Calculations on ordered Mg1.5Zn1.5Ga4(130) [Immm] with r²SCAN yield a γ_surf of 0.63 J/m².

With r²SCAN, we obtain for PtMg2Ge(11-20) [P6_3/mmc] a γ_surf of 0.97 J/m².